{"compound": "clean In-adatom InN(0001)-(2×2) surface", "system": "reaction Zn(C2H5)2(g) → ZnC2H5* + C2H5* (dissociative adsorption; ZnC2H5 goes to the In rest atom and C2H5 to the In adatom) at an adatom and the nearest rest atom (bare In and bare In), 1.30 nm² cell", "method": "r2SCAN+rVV10", "bond distance of the new Zn-In bond in the product state [Å]": 2.76, "bond distance of the new C-In bond in the product state [Å]": 2.19}